Computed values

A Zn atom (bonded to 4 O at 1.91 to 2.05 Å) in a-InGaZnO4 (cooling rate 270 K/ps) (defect-free, melt-quenched sample 4) was studied in LAK on r2SCAN geometries (remark: such values missed their lab check; a learned potential made the glass), where its ⁶⁷Zn NMR quadrupolar coupling parameter C_Q equals 21.7 MHz.